crystal & system & theory & remark & net growth per cycle (GPC) of Mo at 300 °C [atoms/nm²] & net growth per cycle (GPC) of Mo at 400 °C [atoms/nm²] \\
\hline
MoH2(EtCp)2/CH$_3$CH$_2$OH thermal ALD process for Mo on Mo(110) & doses: 10 Pa for 2 s then 100 Pa for 10 s, with 5 s purges & a mean-field microkinetic model on optB88-vdW//rev-vdW-DF2 (worse than guessing on published processes) & this model missed its lab check; the precursor already loosens a ligand as it lands; the model has no sink for the precursor's carbon, so any that stays limits growth; no growth of Mo, with solid C favoured; that may be false, as this functional puts deposition too far uphill & 0.00 & 0.00 \\